## Ag2CuIn2 (C2/m), +1.5% biaxial strain in the (010) plane
PET-MAD-S 1.6 (machine-learned potential) results
mean atomic volume: 18.8 A^3/atom

## BeHg3S4 (P-43m)
HSEsol results
mean atomic volume: 21.8 A^3/atom

## Ag5Pt (C2/m)
r²SCAN results
remark: doubtful: two programs disagree under PBEsol
mean atomic volume: 16.9 A^3/atom

## γ-N3Nb4 (I4/mmm)
MS-B86bl results
mean atomic volume: 11.8 A^3/atom

## MgRb2S4Zn2 (C2/m)
PBEsol results
mean atomic volume: 22.8 A^3/atom

## Ir2Sc4Zn (R-3m)
PET-OMAD-S (machine-learned potential) results
mean atomic volume: 18.5 A^3/atom

## C2CoHf (P4/nmm)
PBEsol results
mean atomic volume: 9.7 A^3/atom

## ordered Ta0.625Nb0.375 (Im-3m)
optB86b-vdW results
mean atomic volume: 17.9 A^3/atom